First-principles data

We ran SG4 on Rb4CdZnSn2 (space group C2/m, monoclinic) and found that its shear modulus (Hill average) is 6.70 GPa, its Young's modulus (Hill average) is 17.20 GPa, its Poisson's ratio (Hill average) is 0.284, its longitudinal speed of sound in a polycrystal is 2.361 km/s and its transverse speed of sound in a polycrystal is 1.297 km/s. We ran PET-OMat-S (machine-learned potential) on Sc2Zn2SiGe (space group P-6m2, hexagonal) and found that its shear modulus (Hill average) is 49.61 GPa, its Young's modulus (Hill average) is 124.8 GPa, its elastic constant C11 is 174.3 GPa, its elastic constant C12 is 63.61 GPa, its elastic constant C13 is 66.06 GPa and its elastic constant C33 is 84.75 GPa. When CdGa2S2Se2 (space group P1, triclinic) is calculated with PET-OMat-S (machine-learned potential), the shear modulus (Hill average) is 20.09 GPa, the Young's modulus (Hill average) is 50.46 GPa, the Poisson's ratio (Hill average) is 0.256, the longitudinal speed of sound in a polycrystal is 3.717 km/s, the transverse speed of sound in a polycrystal is 2.129 km/s and the elastic Debye temperature is 239.7 K. When NiAs-type CrS (keeping the NbS lattice) is calculated with PET-OMat-S (machine-learned potential), the shear modulus (Hill average) is 36.78 GPa, the Young's modulus (Hill average) is 49.65 GPa, the elastic constant C11 is 71.49 GPa, the elastic constant C12 is -23.98 GPa, the elastic constant C13 is -26.30 GPa and the elastic constant C33 is 102.8 GPa. We ran PET-OMat-S (machine-learned potential) on BaCdIn (space group C2/m, monoclinic) and found that its shear modulus (Hill average) is 12.62 GPa, its Young's modulus (Hill average) is 32.81 GPa, its Poisson's ratio (Hill average) is 0.300, its longitudinal speed of sound in a polycrystal is 2.705 km/s, its transverse speed of sound in a polycrystal is 1.446 km/s and its elastic Debye temperature is 149.3 K. We ran PET-OMAD-S (machine-learned potential) on Be2Zn5S7 (space group R3m, rhombohedral) and found that its shear modulus (Hill average) is 37.81 GPa, its Young's modulus (Hill average) is 97.93 GPa, its elastic constant C11 is 129.2 GPa, its elastic constant C12 is 56.59 GPa, its elastic constant C13 is 46.17 GPa and its elastic constant C33 is 162.5 GPa. When ZrTiPd2Si2 (space group R3m, rhombohedral) is calculated with DFT-PBEsol, the shear modulus (Hill average) is 61.31 GPa, the Young's modulus (Hill average) is 162.6 GPa, the elastic constant C11 is 250.5 GPa, the elastic constant C12 is 112.7 GPa and the elastic constant C13 is 103.2 GPa. When HgInSbSe (space group R3m, rhombohedral) (keeping the CdInSbSe lattice) is calculated with SevenNet-l3i5 (machine-learned potential), the shear modulus (Hill average) is 12.77 GPa, the Young's modulus (Hill average) is 34.73 GPa, the elastic constant C11 is 59.85 GPa, the elastic constant C12 is 33.71 GPa, the elastic constant C13 is 29.25 GPa and the elastic constant C33 is 67.43 GPa. We ran SevenNet-0 (machine-learned potential) on FeCoPt6 (space group I4/mmm, tetragonal) and found that its shear modulus (Hill average) is 54.11 GPa, its Young's modulus (Hill average) is 145.3 GPa, its elastic constant C11 is 218.6 GPa, its elastic constant C12 is 148.7 GPa, its elastic constant C13 is 130.4 GPa and its elastic constant C33 is 160.8 GPa. We ran EAM (force field) on Fe3Pt2Ni3 (space group P-4m2, tetragonal) and found that its shear modulus (Hill average) is 46.49 GPa, its Young's modulus (Hill average) is 128.6 GPa, its elastic constant C11 is 219.0 GPa, its elastic constant C12 is 159.7 GPa, its elastic constant C13 is 176.1 GPa and its elastic constant C33 is 191.1 GPa. We ran WC on Hg3STe2 (space group Imm2, orthorhombic) and found that its shear modulus (Hill average) is 14.98 GPa, its Young's modulus (Hill average) is 41.03 GPa, its transverse speed of sound in a polycrystal is 1.386 km/s and its elastic Debye temperature is 147.2 K. We ran MACE-MPA-0 (machine-learned potential) on SiN (space group Pnnm) and found that its shear modulus (Hill average) is 41.08 GPa, its Young's modulus (Hill average) is 106.0 GPa, its Poisson's ratio (Hill average) is 0.290, its longitudinal speed of sound in a polycrystal is 7.029 km/s, its transverse speed of sound in a polycrystal is 3.821 km/s and its elastic Debye temperature is 548.0 K. When Sn3F8 (space group P21/c) is calculated with r2SCAN+rVV10, the shear modulus (Hill average) is 18.12 GPa, the Young's modulus (Hill average) is 45.76 GPa and the Poisson's ratio (Hill average) is 0.263. When Ra4SrTe5 (space group R-3m) is calculated with PET-MAD-S 1.6 (machine-learned potential), the shear modulus (Hill average) is 13.95 GPa, the Young's modulus (Hill average) is 35.51 GPa, the elastic constant C11 is 44.37 GPa, the elastic constant C12 is 14.07 GPa, the elastic constant C13 is 20.15 GPa and the elastic constant C33 is 37.35 GPa. When Nd2MnO4 (space group I4/mmm, tetragonal) is calculated with SevenNet-0 (machine-learned potential), the shear modulus (Hill average) is 47.84 GPa, the Young's modulus (Hill average) is 126.9 GPa, the elastic constant C11 is 223.4 GPa, the elastic constant C12 is 139.8 GPa, the elastic constant C13 is 54.66 GPa and the elastic constant C33 is 182.3 GPa. When As2Sb2Te3 (space group R-3m) is calculated with rVV10, the shear modulus (Hill average) is 22.83 GPa, the Young's modulus (Hill average) is 57.75 GPa, the elastic constant C11 is 79.47 GPa, the elastic constant C12 is 27.29 GPa, the elastic constant C13 is 27.85 GPa and the elastic constant C33 is 51.16 GPa. When BaOsGeO6 (space group P-31m, trigonal) is calculated with MACE-MPA-0 (machine-learned potential), the shear modulus (Hill average) is 23.33 GPa, the Young's modulus (Hill average) is 61.17 GPa, the highest zone-centre vibration of the computed cell is 621.2 cm⁻¹, the energy relative to the P312 order is 114.0 meV/atom, the Poisson's ratio (Hill average) is 0.311 and the longitudinal speed of sound in a polycrystal is 3.783 km/s. When Ag3CuAl2 (space group Amm2) is calculated with SevenNet-l3i5 (machine-learned potential), the shear modulus (Hill average) is 15.50 GPa, the Young's modulus (Hill average) is 44.24 GPa, the Poisson's ratio (Hill average) is 0.427, the longitudinal speed of sound in a polycrystal is 3.990 km/s, the transverse speed of sound in a polycrystal is 1.427 km/s and the elastic Debye temperature is 191.4 K. When Rb3CoH6 (space group Fm-3m, cubic) is calculated with AM05, the shear modulus (Hill average) is 15.68 GPa, the Young's modulus (Hill average) is 38.79 GPa, the elastic constant C11 is 47.97 GPa, the elastic constant C12 is 12.81 GPa and the elastic constant C44 is 14.53 GPa. When Tl2YBiS4 (space group P2/m, monoclinic) (keeping the K2YBiS4 lattice) is calculated with PET-OMAD-S (machine-learned potential), the shear modulus (Hill average) is 24.63 GPa, the Young's modulus (Hill average) is 62.71 GPa, the Poisson's ratio (Hill average) is 0.273, the longitudinal speed of sound in a polycrystal is 3.426 km/s, the transverse speed of sound in a polycrystal is 1.914 km/s and the elastic Debye temperature is 214.8 K. When Ti2CoNi (space group I4/mmm, tetragonal) is calculated with PET-OMat-S (machine-learned potential), the shear modulus (Hill average) is 39.52 GPa, the Young's modulus (Hill average) is 108.6 GPa, the elastic constant C11 is 177.1 GPa, the elastic constant C12 is 117.5 GPa, the elastic constant C13 is 132.6 GPa and the elastic constant C33 is 174.6 GPa. We ran MACE-MPA-0 (machine-learned potential) on SrLaGa8 (space group C2/m) and found that its shear modulus (Hill average) is 22.21 GPa, its Young's modulus (Hill average) is 57.69 GPa, its Poisson's ratio (Hill average) is 0.299, its longitudinal speed of sound in a polycrystal is 3.557 km/s, its transverse speed of sound in a polycrystal is 1.905 km/s and its elastic Debye temperature is 228.6 K. When SrCaCu4O6 (space group P21/m, monoclinic) is calculated with DFT-r2SCAN, the shear modulus (Hill average) is 24.01 GPa, the Young's modulus (Hill average) is 63.75 GPa, the Poisson's ratio (Hill average) is 0.328, the longitudinal speed of sound in a polycrystal is 4.309 km/s and the transverse speed of sound in a polycrystal is 2.182 km/s. When V4Pt (space group Fmmm) (at 12 GPa) is calculated with MACE-MPA-0 (machine-learned potential), the shear modulus (Hill average) is 61.66 GPa, the Young's modulus (Hill average) is 171.3 GPa, the Poisson's ratio (Hill average) is 0.389, the longitudinal speed of sound in a polycrystal is 5.795 km/s, the transverse speed of sound in a polycrystal is 2.471 km/s and the elastic Debye temperature is 352.6 K.